With GGA-PBEsol, we obtain for V14Cd3C7 [P-3m1, No. 164] a density ρ of 6.70 g/cm^3, a formation energy ΔEcp relative to the most competing phases of 34 meV/atom and a N(EF) of 0.56 per eV per atom. With r²SCAN, we obtain for Ca3MgS4 [Cmmm, No. 65] a density ρ of 2.61 g/cm^3, a formation energy ΔEcp relative to the most competing phases of 35 meV/atom and a cohesive energy Ec of 4.70 eV atom⁻¹. With r2SCAN+rVV10, we obtain for vanadyl arsenate (VO(AsO4)) [P4/n, No. 85] a density ρ of 4.27 g/cm^3, a formation energy ΔEcp relative to the most competing phases of -21 meV/atom and a cohesive energy Ec of 5.08 eV atom⁻¹. With r2SCAN+rVV10, we obtain for NbIn [P4/nmm, No. 129] a density ρ of 8.00 g/cm^3, a cohesive energy Ec of 4.65 eV atom⁻¹ and a N(EF) of 0.726 per eV per atom. With r2SCAN+rVV10, we obtain for ordered Ga0.5Al1.5O3 [R3, No. 146] a density ρ of 4.69 g/cm^3, a formation energy ΔEcp relative to the most competing phases of 7 meV/atom and a cohesive energy Ec of 6.19 eV atom⁻¹. With r²SCAN, we obtain for ordered Mg0.5Zn0.5Te0.75Se0.25 [P-4m2, No. 115] a density ρ of 4.55 g/cm^3, a formation energy ΔEcp relative to the most competing phases of 18 meV/atom and a cohesive energy Ec of 2.86 eV atom⁻¹. Calculations on Cs2Ni3C14Bi4 [P6/m] with r²SCAN yield a density ρ of 5.27 g/cm^3, a formation energy ΔEcp relative to the most competing phases of 91 meV/atom, a cohesive energy Ec of 5.70 eV atom⁻¹ and a N(EF) of 0.33 per eV per atom. With r²SCAN, we obtain for Mn2TaWN4 [Pmmn, No. 59] a density ρ of 10.81 g/cm^3, a formation energy ΔEcp relative to the most competing phases of 42 meV/atom, a cohesive energy Ec of 5.97 eV atom⁻¹ and a N(EF) of 0.32 per eV per atom. With r²SCAN, we obtain for Nb3In2C2 [P-3m1, No. 164] a density ρ of 7.97 g/cm^3, a formation energy ΔEcp relative to the most competing phases of 3 meV/atom, a cohesive energy Ec of 6.12 eV atom⁻¹ and a N(EF) of 0.37 per eV per atom. With r2SCAN+rVV10, we obtain for Sr4PdSe3 [P-6m2, No. 187] a density ρ of 4.78 g/cm^3, a formation energy ΔEcp relative to the most competing phases of 74 meV/atom and a cohesive energy Ec of 4.40 eV atom⁻¹. With r²SCAN, we obtain for PtIn [P213, No. 198] (NM calculation) a density ρ of 14.31 g/cm^3, a cohesive energy Ec of 4.55 eV atom⁻¹ and a N(EF) of 0.279 per eV per atom. Calculations on CsAg3Se2 [C2/m] with r2SCAN+rVV10 yield a density ρ of 6.65 g/cm^3, a formation energy ΔEcp relative to the most competing phases of -20 meV/atom and a cohesive energy Ec of 3.15 eV atom⁻¹. With r²SCAN, we obtain for scandium pyrogermanate (Sc2Ge2O7) [Fd-3m, No. 227] a density ρ of 5.20 g/cm^3, a formation energy ΔEcp relative to the most competing phases of -8 meV/atom and a cohesive energy Ec of 6.02 eV atom⁻¹. Calculations on LiTi3O4 [C2/m] with r²SCAN yield a density ρ of 4.90 g/cm^3, a formation energy ΔEcp relative to the most competing phases of 87 meV/atom, a cohesive energy Ec of 6.12 eV atom⁻¹ and a N(EF) of 0.36 per eV per atom. With r²SCAN, we obtain for Cd2GeS4 [I-4, No. 82] a density ρ of 4.22 g/cm^3, a formation energy ΔEcp relative to the most competing phases of 13 meV/atom and a cohesive energy Ec of 3.16 eV atom⁻¹. With r²SCAN, we obtain for HfSnO3 [R-3, No. 148] a density ρ of 6.37 g/cm^3, a formation energy ΔEcp relative to the most competing phases of 116 meV/atom and a cohesive energy Ec of 6.36 eV atom⁻¹. Calculations on Ta6NbVP8 [Pmm2, No. 25] with GGA-PBEsol yield a density ρ of 10.11 g/cm^3, a formation energy ΔEcp relative to the most competing phases of 11 meV/atom and a N(EF) of 0.05 per eV per atom. With r²SCAN, we obtain for Sc2Co2In [P4/mbm, No. 127] a density ρ of 6.17 g/cm^3, a formation energy ΔEcp relative to the most competing phases of 97 meV/atom, a cohesive energy Ec of 4.28 eV atom⁻¹ and a N(EF) of 0.78 per eV per atom. As measured, CaGe2O5 (phase not stated) has a density of 4.86 g/cm³. With r²SCAN, we obtain for CaGe2O5 [Pbca] a density ρ of 5.08 g/cm^3, a formation energy ΔEcp relative to the most competing phases of 86 meV/atom and a cohesive energy Ec of 5.20 eV atom⁻¹. With r2SCAN+U, we obtain for Mn3In3TiSbO12 [P213, No. 198] a density ρ of 5.88 g/cm^3 and a formation energy ΔEcp relative to the most competing phases of 48 meV/atom. With HSE, we obtain for Zn7TlAlGe7As16 [P-4, No. 81] a density ρ of 5.35 g/cm^3 and a formation energy ΔEcp relative to the most competing phases of 17 meV/atom. Calculations on AgCu2O4 [C2/m, No. 12] with r²SCAN yield a density ρ of 6.34 g/cm^3, a formation energy ΔEcp relative to the most competing phases of 99 meV/atom, a cohesive energy Ec of 3.56 eV atom⁻¹ and a N(EF) of 0.22 per eV per atom. When Nb3B4 (Immm) is measured, the density is 7.33 g/cm³ (D7b, orthorhombic). Calculations on Nb3B4 [Immm, No. 71] with r²SCAN yield a density ρ of 7.30 g/cm^3, a formation energy ΔEcp relative to the most competing phases of -6 meV/atom, a cohesive energy Ec of 7.11 eV atom⁻¹ and a N(EF) of 0.28 per eV per atom. With r²SCAN, we obtain for Sr2Ni2GeP [Aem2, No. 39] a density ρ of 5.08 g/cm^3, a formation energy ΔEcp relative to the most competing phases of 6 meV/atom, a cohesive energy Ec of 4.13 eV atom⁻¹ and a N(EF) of 0.56 per eV per atom.